crystal & theory & energy referenced to the starting point [eV] \\
\hline
Si: the Si(001) surface with 1 Ge and 2 Si added, structure 7b0615 & PBEsol & 0.44 \\